{"compound": "KAgZn2F6", "space_group": "P4/mmm", "method": "HSE", "formation energy per atom [eV atom⁻¹]": -2.31}